Simulation summary

compound	space group	case	theory	remark	total spin moment per cell [μ_B]
Cr₂Pd₉Sb	P4/mmm	neutral Sb antisite on the Pd site (site 1 of 4), 24-atom cell	AM05	doubtful	13.12